formula, symmetry, system, theory, remark, result
trigonal SiGe, P3m1, uniaxial [11-20] strain of +3.6%, LDA, -, "energy relative to the unstrained cell 12.35 meV/atom; uniaxial stress, positive in tension 5.021 GPa"
tetragonal Sr2ZrVO6, P4/mmm, "(001) biaxial strain, ε_∥ = +4.5%, ε_⊥ = 0", WC, doubtful: it includes the strain energy of another functional's geometry, energy relative to the unstrained cell 96.05 meV/atom
4H-germanium, P6_3/mmc, -3% (10-10) biaxial strain, GFN1-xTB (tight binding), -, "energy relative to the unstrained cell 16.82 meV/atom; mean in-plane stress, positive in tension -3.552 GPa"
zincblende zinc monoselenide, -, "(001) biaxial strain, ε_∥ = +2%, ε_⊥ = 0", PBEsol, -, "energy relative to the unstrained cell 7.052 meV/atom; mean in-plane stress, positive in tension 2.598 GPa"
tetragonal Na2MnCoAs2, P-4m2, -1.6% (110) biaxial strain, MACE-MPA-0 (machine-learned potential), -, "energy relative to the unstrained cell 2.210 meV/atom; mean in-plane stress, positive in tension -1.266 GPa"
tetragonal CdHgZn2Te4, I-4, uniaxial [110] strain of +2.25%, Stillinger-Weber (force field), -, "energy relative to the unstrained cell 2.335 meV/atom; uniaxial stress, positive in tension 1.108 GPa"
orthorhombic silicon(IV) oxide (SiO2), Pna2_1, uniaxial [001] strain of +0.8%, MACE-MPA-0 (machine-learned potential), -, "energy relative to the unstrained cell 0.197 meV/atom; uniaxial stress, positive in tension 0.496 GPa"
rhombohedral nickel trialuminide (NiAl3), R-3m, +0.75% (0001) biaxial strain, CHGNet 0.3.0 (machine-learned potential), -, "energy relative to the unstrained cell 0.581 meV/atom; mean in-plane stress, positive in tension 0.877 GPa"
hexagonal Cr3C2N, P-62m, "(0001) biaxial strain, ε_∥ = +1.6%, ε_⊥ = 0", PET-MAD-S 1.6 (machine-learned potential), -, "energy relative to the unstrained cell 7.699 meV/atom; mean in-plane stress, positive in tension 9.284 GPa"
cubic tetramanganese nitride (Mn4N), Pm-3m, +2.4% (111) biaxial strain, PET-OMat-S (machine-learned potential), -, "energy relative to the unstrained cell 10.71 meV/atom; mean in-plane stress, positive in tension 5.992 GPa"
rhombohedral LaBiFe2O6, R3, -3% (11-20) biaxial strain, PET-OMat-S+D3(BJ) (machine-learned potential), -, "energy relative to the unstrained cell 16.85 meV/atom; mean in-plane stress, positive in tension -7.517 GPa"
Zn2NCl, R3m, +2% biaxial strain in the (0001) plane, PET-OMat-S+D3(BJ) (machine-learned potential), -, "energy relative to the unstrained cell 7.716 meV/atom; mean in-plane stress, positive in tension 3.552 GPa"
ScCu2InO4, C2/m, +3% biaxial strain in the (010) plane, r²SCAN, -, "energy relative to the unstrained cell 21.37 meV/atom; mean in-plane stress, positive in tension 8.537 GPa"
trigonal AuNiPdSn, P3m1, "(11-20) biaxial strain, ε_∥ = -3%, ε_⊥ = 0", PET-OMat-S (machine-learned potential), -, "energy relative to the unstrained cell 26.16 meV/atom; mean in-plane stress, positive in tension -8.231 GPa"
rocksalt iron monoxide, -, +0.5% (001) biaxial strain, SevenNet-0 (machine-learned potential), -, "energy relative to the unstrained cell -0.131 meV/atom; mean in-plane stress, positive in tension -0.393 GPa"
rhombohedral elemental antimony, -, uniaxial [11-20] strain of -1%, PBE, -, "energy relative to the unstrained cell 0.644 meV/atom; uniaxial stress, positive in tension -0.606 GPa"
CuPt-ordered In2PAs, -, "(0001) biaxial strain, ε_∥ = +2%, ε_⊥ = 0", PBEsol, -, "energy relative to the unstrained cell 8.421 meV/atom; mean in-plane stress, positive in tension 2.692 GPa"
orthorhombic HgZn4Se4Te, Imm2, +1.2% (001) biaxial strain, PET-OMAD-S (machine-learned potential), -, "energy relative to the unstrained cell 1.371 meV/atom; mean in-plane stress, positive in tension 0.738 GPa"
4H-carborundum, -, +0.5% (0001) biaxial strain, GFN1-xTB (tight binding), -, "energy relative to the unstrained cell 0.861 meV/atom; mean in-plane stress, positive in tension 2.420 GPa"
trigonal WMoSeTe3, P3m1, -2% (0001) biaxial strain, rev-vdW-DF2, -, "energy relative to the unstrained cell 10.67 meV/atom; mean in-plane stress, positive in tension -3.596 GPa"
HfTi3O8, C2/m, "+3.6% biaxial strain in the (001) plane, other dimensions held", GFN1-xTB (tight binding), -, "energy relative to the unstrained cell 23.99 meV/atom; mean in-plane stress, positive in tension 10.16 GPa"
orthorhombic Ba3HfTi2O9, Cmmm, uniaxial [100] strain of +1%, PBE, -, "energy relative to the unstrained cell 1.017 meV/atom; uniaxial stress, positive in tension 2.558 GPa"
Sn3PtS8, R-3m, +1.6% biaxial strain in the (0001) plane, PBEsol, -, "energy relative to the unstrained cell 3.005 meV/atom; mean in-plane stress, positive in tension 1.368 GPa"
rhombohedral MgCdS2, R3m, -3% (10-10) biaxial strain, MACE-MPA-0 (machine-learned potential), -, "energy relative to the unstrained cell 10.06 meV/atom; mean in-plane stress, positive in tension -2.152 GPa"
BaSrRu2O6, P4/mmm, +2% uniaxial strain along [110], SevenNet-0 (machine-learned potential), -, "energy relative to the unstrained cell 2.248 meV/atom; uniaxial stress, positive in tension 2.789 GPa"
hexagonal V2InC, P6_3/mmc, uniaxial [1-100] strain of +1.5%, MACE-MPA-0 (machine-learned potential), -, "energy relative to the unstrained cell 2.031 meV/atom; uniaxial stress, positive in tension 3.216 GPa"
rhombohedral Pb2SnHfO6, R3m, uniaxial [11-20] strain of -3%, PET-MAD-S 1.6 (machine-learned potential), -, "energy relative to the unstrained cell 8.195 meV/atom; uniaxial stress, positive in tension -6.174 GPa"
body-centered tetragonal elemental tin, I4/mmm, uniaxial [100] strain of -2.4%, PBEsol, doubtful, energy relative to the unstrained cell 1.642 meV/atom
alpha-trisilicon tetranitride, -, -1% (11-20) biaxial strain, PBEsol, -, "energy relative to the unstrained cell 3.019 meV/atom; mean in-plane stress, positive in tension -4.622 GPa"
monoclinic Ni4SiGe3, Pm, "(001) biaxial strain, ε_∥ = +2%, ε_⊥ = 0", PET-OMAD-S (machine-learned potential), -, "energy relative to the unstrained cell 11.06 meV/atom; mean in-plane stress, positive in tension 6.599 GPa"
orthorhombic Mo2SSe3, Imm2, "(010) biaxial strain, ε_∥ = +2%, ε_⊥ = 0", PET-OMAD-S+D3(BJ) (machine-learned potential), -, "energy relative to the unstrained cell 11.23 meV/atom; mean in-plane stress, positive in tension 4.787 GPa"
monoclinic MgMnTe2, Cm, uniaxial [001] strain of +0.75%, SevenNet-l3i5 (machine-learned potential), -, "energy relative to the unstrained cell 0.305 meV/atom; uniaxial stress, positive in tension 0.387 GPa"